crystal, symmetry, case, functional, remark, result
germanium (Ge), No. 227, "B_Ge at the 30° Shockley partial, Burgers vector 1/6⟨112⟩, line along ⟨110⟩, glide plane (111), core structure: glide set, with its core atoms paired along the line, one defect per 16.1 Å of line", HSE06 on r2SCAN geometries, the same calculation in r2SCAN missed its lab check in Si; an electronic state is unsure, "defect–dislocation binding energy at EF = EV + 0.11 eV, positive for attraction 0.25 eV; defect–dislocation binding energy at EF = EV + 0.61 eV, positive for attraction 0.25 eV"
aluminum (Al), No. 225, "substitutional Ta on the Al site at the 1/2⟨110⟩ edge dislocation, Burgers vector b = 1/2⟨110⟩, ξ = ⟨112⟩, glide on (111), linear defect density of 1 per 9.8 Å", RPBE on PBEsol geometries, "the same calculation in r2SCAN missed its lab check; only the best place tried, as it's hardly bound or is repelled", dislocation binding energy Eb (Eb > 0 means attraction) -0.04 eV
zinc oxide (ZnO), No. 186, "In_Zn at an (a+c)-type threading mixed dislocation, 1/3⟨11-23⟩ dislocation on (1-100), line parallel to [0001], energetically preferred core among those found, defect–defect distance along the line 10.4 Å", DFT-r2SCAN, this method missed its lab check in Si; may not be converged with the cell's size, "dislocation binding energy of the defect with charge +1, positive if attractive 0.73 eV"
silicon (Si), No. 227, "Nb_Si at the vacancy-type Frank partial, Burgers vector 1/3⟨111⟩, line along ⟨110⟩, fault plane (111), core structure: 5/7 ring, with every atom fourfold, one defect per 15.4 Å of line", dielectric-dependent r2SCAN hybrid on r2SCAN geometries, the same calculation in r2SCAN missed its lab check, "dislocation binding energy of the defect with charge 0, positive if attractive 2.27 eV"
gallium nitride (GaN), No. 186, "interstitial Mg at the threading mixed (a+c) dislocation, 1/3⟨11-23⟩ dislocation on (1-100), line parallel to [0001], energetically preferred core among those found, defect–defect distance along the line 10.4 Å", DFT-r2SCAN, "this method missed its lab check in Si; the core shifts or is rebuilt, so it depends on the defects' spacing; may not be converged with the cell's size", "defect–dislocation binding energy at midgap EF, q = 0 at the core and q = +2 in the bulk, positive for attraction 4.04 eV; dislocation binding energy of the defect with charge +2, positive if attractive 3.49 eV"
ruthenium (Ru), No. 194, "substitutional Pd on the Ru site at a prismatic ⟨a⟩ edge dislocation, 1/3⟨11-20⟩(1-100) slip system, line direction ξ = [0001], 1 defect per 8.5 Å of line length", DFT-PBEsol, the same calculation in r2SCAN missed its lab check in other metals, dislocation binding energy Eb (Eb > 0 means attraction) 0.81 eV
gallium arsenide (GaAs), No. 216, "missing gallium atom at the arsenic-terminated core of the 30° Shockley partial, Burgers vector 1/6⟨112⟩, line along ⟨110⟩, glide plane (111), core structure: glide set, with its core atoms paired along the line, one defect per 16.0 Å of line", DFT-r2SCAN, "this method missed its lab check in Si; includes the potential of a charged line, which depends on the cell", "dislocation binding energy of the defect with charge -2, positive if attractive 1.16 eV; dislocation binding energy of the defect with charge +1, positive if attractive 1.24 eV; dislocation binding energy of the defect with charge -1, positive if attractive 1.18 eV; dislocation binding energy of the defect with charge -3, positive if attractive 1.07 eV"
silicon carbide (SiC), No. 216, "Si-on-C antisite at the Si core of a Lomer dislocation, Burgers vector 1/2⟨110⟩, line along ⟨110⟩, glide plane (001), core structure: 5/7 ring, one defect per 12.3 Å of line", DFT-r2SCAN, this method missed its lab check in Si; the crystal between the cell's cores is strongly sheared, "defect–dislocation binding energy at EF = EV + 0.34 eV, positive for attraction 4.45 eV; defect–dislocation binding energy at EF = EV + 1.66 eV, positive for attraction 4.36 eV"
iridium (Ir), No. 225, "substitutional Ge on the Ir site at the 1/2⟨110⟩ edge dislocation, Burgers vector b = 1/2⟨110⟩, ξ = ⟨112⟩, glide on (111), linear defect density of 1 per 9.4 Å", r2SCAN on PBEsol geometries, this method missed its lab check in other metals, dislocation binding energy Eb (Eb > 0 means attraction) 1.02 eV
molybdenum (Mo), No. 229, "substitutional W on the Mo site at the 1/2⟨111⟩ edge dislocation, Burgers vector b = 1/2⟨111⟩, ξ = ⟨112⟩, glide on (110), linear defect density of 1 per 7.7 Å", DFT-PBEsol, "the same calculation in r2SCAN missed its lab check in other metals; only the best place tried, as it's hardly bound or is repelled", dislocation binding energy Eb (Eb > 0 means attraction) 0.00 eV
Cu, Fm-3m, "Bi on Cu's site at the 1/2⟨110⟩ edge dislocation, Burgers vector 1/2⟨110⟩, line along ⟨112⟩, glide plane (111), one defect per 8.7 Å of line", r2SCAN on PBEsol geometries, this method missed its lab check, dislocation binding energy Eb (Eb > 0 means attraction) 0.74 eV
carbon (C), No. 227, "B_C at the 30° Shockley partial, Burgers vector 1/6⟨112⟩, line along ⟨110⟩, glide plane (111), core structure: glide set, with its core atoms paired along the line, one defect per 10.1 Å of line", dielectric-dependent r2SCAN hybrid on r2SCAN geometries, the same calculation in r2SCAN missed its lab check in Si, "dislocation binding energy of the defect with charge -1, positive if attractive 0.57 eV"
palladium (Pd), No. 225, "substitutional Ag on the Pd site at the 1/2⟨110⟩ edge dislocation, Burgers vector b = 1/2⟨110⟩, ξ = ⟨112⟩, glide on (111), linear defect density of 1 per 9.5 Å", DFT-PBEsol, the same calculation in r2SCAN missed its lab check, dislocation binding energy Eb (Eb > 0 means attraction) 0.14 eV
W, Im-3m, "Ti on W's site at the 1/2⟨111⟩ screw dislocation, Burgers vector 1/2⟨111⟩, line along ⟨111⟩, one defect per 8.2 Å of line", RPBE on PBEsol geometries, "the same calculation in r2SCAN missed its lab check; only the best place tried, as it's hardly bound or is repelled", dislocation binding energy Eb (Eb > 0 means attraction) 0.01 eV
aluminum nitride (AlN), No. 186, "interstitial H atom at a perfect basal ⟨a⟩ screw dislocation, Burgers vector 1/3⟨11-20⟩, line along ⟨11-20⟩, core structure: shuffle set, in the middle of a six-membered ring, one defect per 12.4 Å of line", DFT-r2SCAN, this method missed its lab check in Si, "defect–dislocation binding energy at EF = EV + 0.28 eV, positive for attraction 1.20 eV; defect–dislocation binding energy at EF = EV + 4.6 eV, positive for attraction 0.30 eV"
nickel (Ni), No. 225, "substitutional Au on the Ni site at the 1/2⟨110⟩ edge dislocation, Burgers vector b = 1/2⟨110⟩, ξ = ⟨112⟩, glide on (111), linear defect density of 1 per 8.7 Å", r2SCAN on RPBE geometries, this method missed its lab check, dislocation binding energy Eb (Eb > 0 means attraction) 0.59 eV